[PBEsol ΔSCF on r2SCAN geometries] diamond cubic Si (Fd-3m), Ga on Si's site next to Zn on Si's site, charge -1, atom: Zn with 3 Si at 2.32 Å and 1 Ga at 2.88 Å, part of the defect (remark: such values missed their lab check, which had only other elements; one k-point can split like atoms by about 0.3 eV): Zn 2p binding energy minus that of zinc substituting for silicon in charge state -2 = 0.78 eV
[LAK ΔSCF on r2SCAN geometries] amorphous In-Ga-Zn-O (In:Ga:Zn = 4:2:3), Zn atom (neighbours O at 1.93, 1.95, 2.02 and 2.05 Å; nearest metal In at 3.04 Å; 2.35 Å from the defect) at interstitial H (charge +1; as a hydroxyl; nearest metals Zn at 2.4 Å, Zn at 2.5 Å, Ga at 2.6 Å, In at 2.7 Å and In at 2.8 Å) (remark: not checked against measurements; a learned potential made the glass; without the cell's charged background, about 0.2 eV higher per unit of positive charge): zinc 2p core-level binding energy minus its mean value in the film without defects = 0.30 eV
[LAK ΔSCF on r2SCAN geometries] a-InGaZnO₄ model prepared by cooling at 270 K/ps, Zn atom (neighbours O at 1.93, 1.95, 1.99 and 2.12 Å; nearest metal Ga at 3.22 Å), sample 7, generated by quenching, no defect introduced (remark: not checked against measurements; a learned potential made the glass): zinc 2p core-level binding energy minus its mean value in the film without defects = -0.31 eV
[LAK ΔSCF on r2SCAN geometries] amorphous In-Ga-Zn-O (In:Ga:Zn = 1:3:2), Zn atom (neighbours O at 1.89, 1.97, 2.00 and 2.01 Å; nearest metal In at 2.94 Å), sample 1, generated by quenching, no defect introduced (remark: not checked against measurements; a learned potential made the glass): zinc 2p core-level binding energy minus its mean value in the film without defects = -0.27 eV
[LAK ΔSCF on r2SCAN geometries] amorphous In-Zn oxide (In:Zn = 1:3), Zn atom (neighbours O at 1.89, 1.98, 2.00 and 2.03 Å; nearest metal Zn at 2.61 Å), defect-free, quenched sample 2 (remark: not checked against measurements; a learned potential made the glass): zinc 2p core-level binding energy minus its mean value in the film without defects = 0.05 eV
[HSE06 ΔSCF on r2SCAN geometries] amorphous Ga-Zn-O with Ga:Zn = 1:2, Zn atom (neighbours O at 1.91, 1.93 and 2.03 Å; H at 1.60 Å; nearest metal Zn at 2.61 Å; 1.6 Å from the defect) at interstitial H (charge -1; as H on metal; nearest metals Zn at 1.6 Å, Zn at 1.6 Å, Zn at 2.6 Å, Zn at 2.8 Å and Zn at 3.5 Å) (remark: not checked against measurements; a learned potential made the glass; usually not the lowest form at this charge; includes a lasting rearrangement of the glass; without the cell's charged background, about 0.2 eV higher per unit of positive charge): zinc 2p core-level binding energy minus its mean value in the film without defects = -0.05 eV
[HSE06 ΔSCF on r2SCAN geometries] amorphous In-Ga-Zn oxide (In:Ga:Zn = 1:1:4), Zn atom (neighbours O at 1.93, 1.97 and 2.00 Å; H at 1.65 Å; nearest metal Zn at 2.94 Å; 1.65 Å from the defect) at an O vacancy holding one H (charge -1; as H on metal; the missing O was bonded to 4 Zn; nearest metals Zn at 1.9 Å, Zn at 2.1 Å, Zn at 2.1 Å, Zn at 2.8 Å and Zn at 3.0 Å) (remark: not checked against measurements; a learned potential made the glass; it may ionize in a larger cell; metals trap two of the electrons, and in HSE06 such forms are almost never as stable as charge +1; without the cell's charged background, about 0.2 eV higher per unit of positive charge): zinc 2p core-level binding energy minus its mean value in the film without defects = 0.10 eV
[r2SCAN ΔSCF on HSE06 geometries] bilayer of a-SiO₂ on top of a-InGaZnO₄, Zn atom (bonded to 5 O at 1.99 to 2.18 Å; 2.0 Å into the amorphous InGaZnO4 from the interface) in a stack (remark: atoms' shifts narrowly missed their lab check; one small model of the interface): Zn 2p binding energy shift relative to the average inside the amorphous InGaZnO₄ = 0.30 eV
[r2SCAN ΔSCF] ZnO (zinc oxide), K substituting for Zn, charge -1, atom: Zn with 4 O at 1.98 to 2.04 Å, 5.0 Å from the defect (remark: such values missed their lab check, which had only other elements): Zn 2p core-level shift relative to the perfect crystal = -0.40 eV, initial-state contribution to the Zn 2p core-level shift relative to the perfect crystal = -0.48 eV, screening contribution to the Zn 2p binding-energy shift with respect to the pristine crystal = 0.08 eV
[HSE06 ΔSCF on r2SCAN geometries] amorphous In-Ga-Zn-O (In:Ga:Zn = 2:1:1), Zn atom (neighbours O at 1.89, 1.94 and 1.98 Å; H at 1.67 Å; nearest metal Zn at 2.99 Å; 1.67 Å from the defect) at an O vacancy holding one H (charge -1; as H on metal; the missing O was bonded to 3 In and 1 Zn; nearest metals Zn at 1.8 Å, In at 2.2 Å, In at 2.7 Å, In at 2.8 Å and In at 3.4 Å) (remark: not checked against measurements; a learned potential made the glass; it may ionize in a larger cell; metals trap two of the electrons, and in HSE06 such forms are almost never as stable as charge +1; without the cell's charged background, about 0.2 eV higher per unit of positive charge): zinc 2p core-level binding energy minus its mean value in the film without defects = 0.28 eV
[LAK ΔSCF on r2SCAN geometries] amorphous Ga-Zn-O with Ga:Zn = 1:5, Zn atom (with a share of the trapped electrons; neighbours O at 1.95, 1.98 and 2.37 Å; nearest metal Zn at 2.41 Å; 2.38 Å from the defect) at interstitial H (charge -1; as a hydroxyl; nearest metals Zn at 2.4 Å, Zn at 2.4 Å, Zn at 2.6 Å, Zn at 2.6 Å and Zn at 2.7 Å) (remark: not checked against measurements; a learned potential made the glass; metals trap two of the electrons, and in HSE06 such forms are almost never as stable as charge +1; includes a lasting rearrangement of the glass; without the cell's charged background, about 0.2 eV higher per unit of positive charge): zinc 2p core-level binding energy minus its mean value in the film without defects = -0.13 eV
[HSE06 ΔSCF] bilayer of a-Al₂O₃ on top of a-InGaZn₄O₇, Zn atom (bonded to 4 O at 1.90 to 2.16 Å and 1 Zn at 2.69 Å; 4.4 Å from the defect's centre; 4.4 Å into the amorphous InGaZn4O7 from the interface) at C on O's site with added H (charge +4; spin moment 1 μB; 1.6 Å into the amorphous InGaZn4O7 from the interface) in a stack (remark: atoms' shifts narrowly missed their lab check; one small model of the interface; the mean of any spin-split line; includes a wider rearrangement of the stack; a lower structure may be missing): Zn 2p core-level shift with respect to the mean binding energy in the interior of a-InGaZn₄O₇ without the defect = 1.11 eV
[r2SCAN ΔSCF] amorphous Ga-Zn-O with Ga:Zn = 1:1, random atom, free of defects (remark: not checked against measurements; a learned potential made the glass): lowest Zn 2p core-level shift among 4 sites, relative to the mean Zn 2p binding energy of the defect-free film = -0.53 eV, Zn 2p chemical shift with respect to the average Zn 2p binding energy in the defect-free film, highest of 4 sites = 0.32 eV, 1σ spread of the Zn 2p core-level binding-energy shift over 4 sites = 0.37 eV
[HSE06 ΔSCF on r2SCAN geometries] amorphous In-Ga-Zn-O (In:Ga:Zn = 4:1:1), Zn atom (neighbours O at 1.98, 1.99 and 2.01 Å; H at 1.61 Å; nearest metal In at 2.77 Å; 1.61 Å from the defect) at interstitial H (charge -1; as H on metal; nearest metals Zn at 1.6 Å, In at 1.8 Å, In at 3.0 Å, Ga at 3.2 Å and In at 3.2 Å) (remark: not checked against measurements; a learned potential made the glass; usually not the lowest form at this charge; without the cell's charged background, about 0.2 eV higher per unit of positive charge): zinc 2p core-level binding energy minus its mean value in the film without defects = -0.15 eV
[LAK ΔSCF on r2SCAN geometries] amorphous In-Ga-Zn oxide (In:Ga:Zn = 2:1:2), Zn atom (neighbours O at 1.92, 1.94, 1.99 and 2.10 Å; nearest metal In at 3.04 Å; 2.48 Å from the defect) at interstitial H (charge +1; as a hydroxyl; nearest metals Zn at 2.5 Å, Zn at 2.6 Å, In at 2.8 Å, Zn at 2.9 Å and Zn at 3.0 Å) (remark: not checked against measurements; a learned potential made the glass; without the cell's charged background, about 0.2 eV higher per unit of positive charge): zinc 2p core-level binding energy minus its mean value in the film without defects = 0.22 eV
[HSE06 ΔSCF on r2SCAN geometries] amorphous In-Ga-Zn-O (In:Ga:Zn = 3:1:2), Zn atom (neighbours O at 1.91, 1.99, 2.06 and 2.18 Å; nearest metal Zn at 2.67 Å; 2.04 Å from the defect) at an O vacancy (charge +2; the missing O was bonded to 1 In, 2 Ga and 1 Zn; nearest metals Zn at 2.0 Å, In at 2.1 Å, Ga at 2.2 Å, Ga at 2.3 Å and In at 3.7 Å) (remark: not checked against measurements; a learned potential made the glass; includes a lasting rearrangement of the glass; without the cell's charged background, about 0.2 eV higher per unit of positive charge): zinc 2p core-level binding energy minus its mean value in the film without defects = 0.40 eV